Calculated properties

PBEsol (partly with r²SCAN force constants) + T-matrix and Boltzmann transport gives iridium replacing silicon in zinc-blende silicon carbide (defects of charge +1 at 1 × 10²⁰ cm⁻³, no scattering by free electrons or holes) (remark: the same calculation in r2SCAN missed its lab check on dopants that give free carriers; from a small supercell, whose images affect the defect strongly) a LTC at 300 K with the defect modelled solely by its mass difference ΔM of 163 W/m·K.
PBEsol ΔSCF on r²SCAN+rVV10 geometries predicts that a Mo atom (in MoO2; bonded to 2 O, and to 3 Cu of the surface) of the adsorbed product of the step MoO2Cl* → MoO2* + Cl* (earlier: MoO2Cl2 dissociates at its bond to Cl) on bare (111)-oriented copper surface (adsorbed at an areal density of 1.14/nm²) (remark: not checked against measurements; the product may have lower forms; about the mean of a spin-split line; less sure for a transition metal in a compound) has a binding-energy shift ΔEB of the Mo 3d5/2 level from that of Mo bound to 2 O and 2 Cl in gaseous MoO₂Cl₂ after addition of the adsorbate-free surface's work function φ of -5.73 eV.
DFT (r2SCAN) predicts that interstitial fluorine in tungsten (space group Pm3̄n) (most stable position, F coordination: 5 W) has a QTAIM atomic charge q(F) of -0.84 e and a volume of the F atom's Bader basin of 7.0 Å³.
TASK gives a near-interface V_O at the 4H-SiC(0001)/Al₂O₃ interface (0.8 Å into the amorphous Al2O3 from interface 1, the Si face, (0001), of 4H-SiC against Al2O3, at a site bonded to 1 Al + 1 Si) (remark: one site in one model; includes a wider rearrangement of the stack; a lower structure may be missing; the same calculation in HSE06 missed its lab check) a thermodynamic charge-state transition energy (+2/0) measured from the valence band top of 4H-SiC of 0.71 eV.
a mean-field microkinetic model on r²SCAN+rVV10//rev-vdW-DF2 (worse than guessing on published processes) predicts that Ru thermal ALD on the Ru(0001) surface with Ru(acac)3 as the precursor and NH₃ as the co-reactant (doses: 10 Pa for 2 s then 100 Pa for 10 s, with 5 s purges, acac: acetylacetonate) (remark: this model missed its lab check; the model has no sink for the precursor's carbon, so any that stays limits growth; self-limited growth, with solid C favoured) has a net Ru deposition per ALD cycle at 400 °C of 0.79 atoms/nm².
rev-vdW-DF2 predicts that a 4-layer stack of MoS2 in AbA BcB CaC BcB stacking (sites lettered from the bottom, anions in capitals) (remark: not checked against measurements) has a change in average atomic-site electrostatic potential from layer 1 to layer 2 (numbered from the bottom up) of -52.9 mV, a change in average atomic-site electrostatic potential from layer 2 to layer 3 (numbered from the bottom up) of -61.4 mV and a change in average atomic-site electrostatic potential from layer 3 to layer 4 (numbered from the bottom up) of 51.1 mV.
r²SCAN+rVV10//rev-vdW-DF2 predicts that Ti(cyclo[CCHCHCHCH])Cp adsorbed on Al-terminated Al3Ti(110) (remark: the same calculation in rev-vdW-DF2 missed its lab check) has a ΔEf (vs. Ti(s), CH₄(g), H₂(g)) of 10.65 eV.
rev-vdW-DF2 gives N(CH₃)₂* + O* → CH₃NCH₂* + OH* on Mo(110) (remark: a lower path, on which other bonds change too, may exist) a C-H bond length in the transition state (breaking bond) of 1.50 Å, a forming H-O bond distance at the TS of 1.20 Å, a magnitude of the imaginary frequency at the transition state in the rigid-slab approximation of 1272 1/cm, a transition-state net Bader charge of the adsorbate of -1.53 e and a zero-point energy correction to the forward activation energy of -0.13 eV.
DD-r²SCAN gives nitrogen at a substitutional site in silicon (lowest formation energy configuration for each q) a ΔV_rel (q = +1, EF = EV) of -25.8 Å³, a V_rel (q = +1, EF = CBM) of -28.5 Å³, a slope of defect formation energy vs. (001) biaxial tensile strain, charge state +1, Fermi level at VBM of 201 meV/% and a strain sensitivity of the charged-state formation energy at the VBM, q = +1, uniaxial tensile stress along [110], signed per unit tensile strain of 94 meV/%.
CCSD(T)//ωB97X-D3(BJ) predicts that the gas-phase dissociative electron attachment e⁻ + BMeI → BI⁻ + CH3 (remark: not checked against measurements) has a thermochemical threshold Eth(0 K) of 2.29 eV.
hybrid DFT (HSE06) predicts that magnesium replacing gallium adjacent to a vacancy on the gallium sublattice in gallium nitride (charge -1, spin 3/2, about C1 symmetry, nucleus: Mg with 4 N at 2.01 to 2.06 Å, part of the defect, 2.01 Å from the atom with the most spin) (remark: the isotropic part lacks core polarization) has a ²⁵Mg isotropic hyperfine coupling constant of 1.22 MHz and a magnesium-25 anisotropic HFCC b defined by A∥ = a_iso + 2b of -0.14 MHz.
r²SCAN+rVV10//rev-vdW-DF2 gives H atom transfer from adsorbed SiH₂ to the Si-terminated CoSi₂(111) surface, leaving SiH* (remark: the same calculation in rev-vdW-DF2 missed its lab check) an energy barrier for the surface reaction from the adsorbed initial state of 0.92 eV.